First-principles data

compound  system  theory  remark  result
MoO2Br2(a) → MoOBr2(a) + O(a) on the Mo(110) surface with a preadsorbed oxygen density of 8.0 atoms/nm²  1.12 nm² cell  optB88-vdW//rev-vdW-DF2  the same calculation in rev-vdW-DF2 missed its lab check on clean surfaces' barriers; the barrier may be far too high, as the path may not begin at the reactant's lowest pose; the saddle has no imaginary mode on a rigid slab; the layer rearranges into a higher form than its reference, and a lower one may exist  reverse activation barrier from the separately adsorbed products 0.46 eV; transition-state energy relative to the gas-phase reactant -3.15 eV; change in transition-state energy from the clean surface, with both energies relative to the gas 1.88 eV
Si2H6* → 2 SiH3* on O-precovered Ru(0001) (5.9 O/nm²)  1.02 nm² cell  rev-vdW-DF2  this method missed its lab check on clean surfaces' barriers  reverse activation barrier from the separately adsorbed products 0.71 eV; transition-state energy relative to the gas-phase reactant -3.42 eV
reaction Rh(CO)* → Rh* + CO* on Rh(111) precovered with 9.9 AlCl per nm²  1.01 nm² cell  rev-vdW-DF2  this method missed its lab check on clean surfaces' barriers; the layer rearranges into a higher form than its reference, and a lower one may exist; an adsorbed state may be short-lived  reverse activation barrier from the separately adsorbed products 0.75 eV
the reaction SiH3Cl* → SiH2Cl* + H* on Si-terminated tetragonal MoSi2(112) precovered with 14.5 F per nm²  1.24 nm² cell  RPBE//rev-vdW-DF2  the surface itself rearranges; the layer rearranges into a higher form than its reference, and a lower one may exist; the layer has a lower arrangement that the search missed; may include a further rebuilding of the surface  reverse activation barrier from the separately adsorbed products 1.28 eV
reaction (Cp)* → cyclo[CCHCHCHCH]* + H* on Al/Ni-terminated NiAl(110) precovered with 12.8 Al per nm²  0.94 nm² cell  RPBE//rev-vdW-DF2  -  reverse activation barrier from the separately adsorbed products 1.02 eV; change in transition-state energy from the clean surface, with both energies relative to the gas 0.12 eV
the reaction CH3* → CH2* + H* on Al-terminated RuAl(100) precovered with 5.6 CH3 per nm²  1.07 nm² cell  r2SCAN+rVV10//rev-vdW-DF2  the same calculation in rev-vdW-DF2 missed its lab check on clean surfaces' barriers  reverse activation barrier from the separately adsorbed products 1.01 eV; change in transition-state energy from the clean surface, with both energies relative to the gas 0.06 eV
decomposition of adsorbed IrF to Ir and F adatoms on Ir(211) precovered with 16.4 × 10¹⁴ B atoms/cm²  1.09 nm² cell  r2SCAN+rVV10//rev-vdW-DF2  the same calculation in rev-vdW-DF2 missed its lab check on clean surfaces' barriers; the surface itself rearranges; an adsorbed state may be short-lived; the saddle has no imaginary mode on a rigid slab  reverse activation barrier from the separately adsorbed products 1.91 eV
the reaction AlH(CH3)2* → AlH(CH3)* + CH3* on Al-terminated θ-CuAl2(001) precovered with 2.2 acac per nm²  1.83 nm² cell, acac: acetylacetonate  rev-vdW-DF2  this method missed its lab check on clean surfaces' barriers; the surface itself rearranges; the layer rearranges into a higher form than its reference, and a lower one may exist; the layer has a lower arrangement that the search missed; counts from the reactant's rearranged layer  reverse activation barrier from the separately adsorbed products 0.39 eV
reaction NH* + O* → OH* + N* on Si-terminated CoSi2(111) precovered with 5.4 SiCl per nm²  1.12 nm² cell  optB88-vdW//rev-vdW-DF2  the same calculation in rev-vdW-DF2 missed its lab check on clean surfaces' barriers; the products may have a lower form, or attract; only an estimate, as no saddle converged; the top lies below the separated reactants or products  reverse activation barrier from the separately adsorbed products -0.23 eV
bond cleavage in SiH2Cl2* giving SiH2Cl* + Cl* on Si-terminated C54-TiSi2(111) after preadsorption of 8.8 Br atoms nm⁻²  1.36 nm² cell  optB88-vdW//rev-vdW-DF2  the same calculation in rev-vdW-DF2 missed its lab check on clean surfaces' barriers; the surface itself rearranges; an adsorbed state may be short-lived; the layer has a lower arrangement that the search missed; counts from the reactant's rearranged layer; the top may be too high, as its layer is in a higher form than the reactant's; the search may have missed a lower arrangement of the layer; may include a further rebuilding of the surface; the layer is metastable; only an estimate, as no saddle converged  reverse activation barrier from the separately adsorbed products 2.51 eV